When MgS (rock-salt, Fm-3m) is measured, the electronic permittivity is 5.11. r2SCAN meta-GGA gives wurtzite MgS (P63mc) a strongest Raman line of 322 cm-1, a strongest Raman line percent of area of 50, a strongest Raman line efficiency of 16 ×10⁻⁹ per cm per sr, a total Raman efficiency of 32 ×10⁻⁹ per cm per sr and a mean electronic permittivity of 3.76.
r2SCAN meta-GGA predicts that hexagonal Hf2N2Se (P63/mmc, #194) has a strongest Raman line of 593 cm-1, a strongest Raman line percent of area of 34, a strongest Raman line efficiency of 1100 ×10⁻⁹ per cm per sr, a total Raman efficiency of 3200 ×10⁻⁹ per cm per sr and a mean electronic permittivity of 8.58.
r2SCAN meta-GGA gives ZnMo2O7 (P21) a strongest Raman line of 953 cm-1, a strongest Raman line percent of area of 16, a strongest Raman line efficiency of 190 ×10⁻⁹ per cm per sr, a total Raman efficiency of 1200 ×10⁻⁹ per cm per sr and a mean electronic permittivity of 3.56.
r2SCAN meta-GGA predicts that tetragonal yttrium niobate has a strongest Raman line of 801 cm-1, a strongest Raman line percent of area of 29, a strongest Raman line efficiency of 370 ×10⁻⁹ per cm per sr, a total Raman efficiency of 1300 ×10⁻⁹ per cm per sr and a mean electronic permittivity of 4.42.
r2SCAN+rVV10 and r2SCAN gives orthorhombic ordered Sr0.75Ca0.25Se (Cmmm, #65) a strongest Raman line of 148 cm-1, a strongest Raman line percent of area of 70, a strongest Raman line efficiency of 3.7 ×10⁻⁹ per cm per sr, a total Raman efficiency of 5.3 ×10⁻⁹ per cm per sr and a mean electronic permittivity of 4.82.
r2SCAN meta-GGA predicts that KIO3 (R3) has a strongest Raman line of 751 cm-1, a strongest Raman line percent of area of 33, a strongest Raman line efficiency of 1000 ×10⁻⁹ per cm per sr, a total Raman efficiency of 3100 ×10⁻⁹ per cm per sr and a mean electronic permittivity of 3.26.
r2SCAN+rVV10 and r2SCAN gives monoclinic TeSe4 (Cc, #9) a strongest Raman line of 123 cm-1, a strongest Raman line percent of area of 20, a strongest Raman line efficiency of 53000 ×10⁻⁹ per cm per sr, a total Raman efficiency of 270000 ×10⁻⁹ per cm per sr and a mean electronic permittivity of 10.86.
r2SCAN+rVV10 gives NiAs-type scandium monotelluride a strongest Raman line of 122 cm-1.